Calculated properties

Calculations on zinc-blende BeSe (space group F-43m) (+2.4% biaxial strain in the (111) plane, other dimensions held) with GFN1-xTB (tight binding) yield an energy relative to the unstrained cell of 13.50 meV/atom and a mean in-plane stress, positive in tension of 5.016 GPa.
With r²SCAN, we obtain for InGa₂Al₃As₄Sb₂ (space group Cm, No. 8) (uniaxial strain ∥ [100]: +1.5%) an energy relative to the unstrained cell of 1.713 meV/atom and a uniaxial stress, positive in tension of 1.421 GPa.
With GGA-PBEsol, we obtain for NaLiAg2HfS4 (space group P-42m) (+2% biaxial strain in the (001) plane, other dimensions held) an energy relative to the unstrained cell of 5.135 meV/atom and a mean in-plane stress, positive in tension of 1.631 GPa.
Calculations on Hg3SSe2 (space group P3m1) (-2.4% uniaxial strain along [11-20]) with GAM yield an energy relative to the unstrained cell of 2.098 meV/atom and a uniaxial stress, positive in tension of -0.867 GPa.
With DFT-LDA, we obtain for Si2GeSn (space group Fmm2) (+1% uniaxial strain along [001]) an energy relative to the unstrained cell of 0.690 meV/atom and a uniaxial stress, positive in tension of 0.894 GPa.
Calculations on InAlN₂ (space group R3m, No. 160) ((10-10)-plane biaxial strain: -0.8%) with GGA-PBEsol yield an energy relative to the unstrained cell of 1.704 meV/atom and a mean in-plane stress, positive in tension of -2.535 GPa.
Calculations on Pb₄SeTe₃ (space group P4/mmm, No. 123) ((110)-plane biaxial strain: +3%) with MACE-MPA-0 (machine-learned potential) yield an energy relative to the unstrained cell of 17.26 meV/atom and a mean in-plane stress, positive in tension of 2.508 GPa.
Calculations on chalcopyrite MgSiAs₂ (+1.6% (100) biaxial strain, out-of-plane dimension fixed) with r²SCAN yield an energy relative to the unstrained cell of 5.232 meV/atom and a mean in-plane stress, positive in tension of 2.196 GPa.
Calculations on Cd₃Mg₂Se₅ (space group R3m, No. 160) (under +3.6% shear between [1-100] and [11-20]) with GGA-PBEsol yield an energy relative to the unstrained cell of 1.960 meV/atom and a shear stress of 0.638 GPa.
With MS-PBEl, we obtain for MgCd₂HgS₄ (space group Pm, No. 6) (uniaxial strain ∥ [001]: -2.4%) an energy relative to the unstrained cell of 2.256 meV/atom and a uniaxial stress, positive in tension of -1.169 GPa.
Calculations on GeSi₅ (space group Imm2, No. 44) (uniaxial strain ∥ [001]: +2%) with r²SCAN yield an energy relative to the unstrained cell of 3.359 meV/atom and a uniaxial stress, positive in tension of 2.689 GPa.
With r²SCAN, we obtain for Mg₃Zn₂O₅ (space group I4/mmm, No. 139) (under +3.6% shear between [001] and [100]) an energy relative to the unstrained cell of 4.829 meV/atom and a shear stress of 4.538 GPa.
With GFN1-xTB (tight binding), we obtain for B₃N₂P (space group I-4m2, No. 119) ((110)-plane biaxial strain: -1.5%) an energy relative to the unstrained cell of 6.560 meV/atom and a mean in-plane stress, positive in tension of -9.159 GPa.
Calculations on delafossite YCuO₂ (space group R-3m, No. 166) (+2% (11-20) biaxial strain, out-of-plane dimension fixed) with WC yield an energy relative to the unstrained cell of 12.16 meV/atom and a mean in-plane stress, positive in tension of 6.180 GPa.
With r²SCAN, we obtain for ZnO (space group P3m1) (+2.4% biaxial strain in the (0001) plane) an energy relative to the unstrained cell of 10.12 meV/atom and a mean in-plane stress, positive in tension of 5.661 GPa.
Calculations on Sn₃GeSi₆ (space group R3m, No. 160) (under +3.38% shear between [0001] and [11-20]) with GFN1-xTB (tight binding) yield an energy relative to the unstrained cell of 2.105 meV/atom and a shear stress of 0.804 GPa.